Computed values

Formula & Symmetry & System & Theory & Remark & Result \\
\hline
Si₃C & P3̄m1, No. 164 & neutral antisite C on the Si sublattice (next to 3 C), Si-rich case, periodic cell with 32 atoms & LAK & doubtful: it includes the strain energy of another functional's geometry & defect formation energy 3.44 eV \\
GaIr₂YSi & P4/nmm, No. 129 & substitutional Sc on the Y site, 1 out of 8 & BEEF-vdW & doubtful: it includes the strain energy of another functional's geometry & substitution energy 0.39 eV \\